{"formula": "cubic SrTiO3 (Pm-3m) doped with La on 12.5% of the Sr sites (2.1×10²¹ cm⁻³)", "case": "periodic neutral impurities, r2SCAN lattice of the undoped host", "xc": "DFT (r2SCAN)", "remark": "not checked against measurements; forms that distort the whole host were lower", "average linear lattice strain if the cell were allowed to relax [%]": 0.091, "doping-induced linear strain coefficient β (ε = βN) [Å3]": 0.43, "calculated strain-only band gap change ΔEg on doping [eV]": -0.006}